crystal	symmetry	system	functional	remark	result
amorphous In-Ga-Zn oxide (In:Ga:Zn = 2:1:2)	-	O atom (bonded to 1 In and 3 Zn; 3.73 Å from the defect) at interstitial H (charge -1; as a hydroxyl; nearest metals Zn at 2.3 Å, Zn at 2.4 Å, In at 2.5 Å, In at 2.7 Å and In at 3.3 Å)	LAK on r²SCAN geometries	such values missed their lab check; a learned potential made the glass; metals trap two of the electrons, and in HSE06 such forms are almost never as stable as charge +1; includes a lasting rearrangement of the glass	¹⁷O C_Q 1.31 MHz
Yb-substituted AlN in the layered hexagonal phase, kept flat, with Yb at 33.3% cation-site occupancy	-	stress-free, one quasi-random Al32Yb16N48 cell	r²SCAN+rVV10	not checked against measurements	energy difference from the wurtzite phase, E − E<sub>wurtzite</sub> 179.7 meV per formula unit
amorphous HfO<sub>2</sub> with 6.7 OH/nm²	-	reaction C4H9S* + H* → BuSH at a full inhibitor layer of butanethiol (bound by BuSH + OH* → C4H9S* + H2O; 3.3 per nm²), 1.19 nm² cell	r²SCAN+rVV10	one patch of a glass that a learned potential made	transition-state Bader charge of the reacting O atom -1.26 e; transition-state Bader charge of the reacting H atom 0.29 e; transition-state Bader charge of the reacting S atom -0.39 e
gaseous B(NHtBu)3	-	-	PBE0-D3(BJ)	-	distance from the central B to the ligand N atom 1.433 Å; IAO net atomic charge on the central boron atom 0.37 e; QTAIM charge on the central B 2.26 e
*(CH<sub>3</sub>)<sub>3</sub>CNH<sub>2</sub> → *(CH<sub>3</sub>)<sub>3</sub>CNH + *H on Mo<sub>5</sub>Si<sub>3</sub>(110) (Si-terminated)	-	-	harmonic transition-state theory on optB88-vdW//rev-vdW-DF2	the same calculation in rev-vdW-DF2 missed its lab check on barriers	200 °C forward rate constant, log10(k/s⁻¹) 5.5; 300 °C forward rate constant, log10(k/s⁻¹) 6.7; 400 °C forward rate constant, log10(k/s⁻¹) 7.6; base-10 logarithm of the per-site reverse rate constant in s⁻¹ at 300 °C and unit coverages -1.4; log10 of the reactive sticking coefficient at 300 °C -1.6
hydroxylated monoclinic ZrO2(-111), with 4.5 bridging OH per nm²	-	full inhibitor layer of pyridine (bound by pyridine → pyridine*), 1.33 nm² cell, 3.8 molecules per nm²	HSE06-D3(BJ)//r²SCAN+rVV10	r2SCAN+rVV10 missed its lab check on layers' densities and losses; this layer may not form	average energy change of the reaction per molecule -1.28 eV; re-adsorption reaction energy of the least strongly bound molecule -1.07 eV
Σ11 (113) symmetric tilt grain boundary about the [1-10] axis in fluorite CoSi<sub>2</sub>, with Al substituting for Si	-	1.07 solute atoms per nm²	r²SCAN	-	nearest-neighbor Al-Co distance (shortest) 2.42 Å; nearest-neighbor Al-Si distance (shortest) 2.55 Å; additional expansion perpendicular to the boundary plane vs. the clean boundary 0.01 Å
O<sub>2</sub> adsorbed on Ni-terminated δ-Ni<sub>2</sub>Si(100) (axes b < a < c)	-	-	optB88-vdW//rev-vdW-DF2	the same calculation in rev-vdW-DF2 missed its lab check; some starts fell apart, so it may be short-lived	ΔE<sub>ads</sub> (negative for stable adsorption) -1.85 eV; formation energy ΔE<sub>f</sub> with respect to gaseous H<sub>2</sub>O and H<sub>2</sub> 2.92 eV
amorphous SiO<sub>2</sub> with 4.1 OH/nm²	-	loss peak (mostly the antisymmetric deformation of CH3 bonded to N; the higher in wavenumber of 2 such) in the infrared difference spectrum (after less before, reacting groups only, field normal to the surface, 20 cm-1 line width) of the step O-H* + O-Hf(C5H5)(NMe2)2* → (O)2Hf(C5H5)(NMe2)* + HNMe2 (earlier: HfCp(NMe2)3 binds at O-H and loses NMe2 as HNMe2), 1.5 nm² cell	r²SCAN+rVV10	not checked against measurements; one small patch, and a learned potential made the glass; the product may have lower forms	integrated IR intensity of a single line as high as the loss peak, per cell 6.5 km/mol
anatase TiO2	I41/amd	Cu on Ti's site, charge -2, spin 1/2, about C2v symmetry, nucleus: Ti with 6 O at 1.83 to 2.02 Å, 2.99 Å from the atom with the most spin, mean of 4 alike	HSE	not checked against measurements	⁴⁷Ti QCC -12.7 MHz; nuclear quadrupole coupling asymmetry η 0.14
isolated Mn⁰–Sb⁰ atom pair	-	lowest electronic state found, head-on collision, by centre-of-mass energy	scalar-relativistic CCSD(T)	not checked against measurements	r<sub>min</sub>(E = 1 eV) 2.082 Å; r<sub>min</sub>(E = 3 eV) 1.920 Å; r<sub>min</sub>(E = 10 eV) 1.676 Å; r<sub>min</sub>(E = 30 eV) 1.412 Å; r<sub>min</sub>(E = 100 eV) 1.124 Å; r<sub>min</sub>(E = 300 eV) 0.862 Å
Ru	P63/mmc	C trapped at a vacancy, vacancies in equilibrium, under 1 bar each of CH4 and H2, if no compound forms	RPBE on rescaled r²SCAN geometries	not checked against measurements	log10 of the carbon solubility (atoms per host atom) at 100 °C -52.1; log10 of the carbon solubility (atoms per host atom) at 400 °C -26.1; log10 of the carbon solubility (atoms per host atom) at 800 °C -13.9
pair of neutral Zr atoms in vacuum	-	lowest electronic state found, spin-unrestricted	scalar-relativistic PBE0	unlike r2SCAN's	number of excess majority-spin electrons at a distance of 0.3 Å 2; number of excess majority-spin electrons at a distance of 1.3 Å 2; number of excess majority-spin electrons at a distance of 1.4 Å 2; number of excess majority-spin electrons at a distance of 1.5 Å 2; number of excess majority-spin electrons at a distance of 1.6 Å 2; number of excess majority-spin electrons at a distance of 1.8 Å 2
gas-phase reaction [Ag(OtBu)]2 → 2 Ag(OtBu)	-	-	ωB97M(2)//PBE0-D3(BJ)	not checked against measurements	enthalpy change of dissociation at 298 K 191.7 kJ mol⁻¹
the aqueous half-reaction [V(H2O)6]³⁺ + e⁻ ⇌ [V(H2O)6]²⁺	-	-	LC-ωPBE-D3(BJ)/SMD//B3LYP-D4 with no outer waters and a literature proton hydration energy	the same calculation in ωB97M-V/SMD missed its lab check; the method's mean absolute error on like measurements is 0.44 V	E° vs SHE 0.66 V
GaN	-	complex formed by P on the N site and F in an interstitial position, charge 0, spin 1/2, about Cs symmetry, nucleus: F with 1 P at 2.07 Å, 3 Ga at 2.08 to 2.11 Å and 2 N at 2.36 Å, part of the defect, 2.07 Å from the atom with the most spin	PBEsol on HSE06 geometries	this charge is never the stable one	Voronoi spin population of the atom 0.128 electrons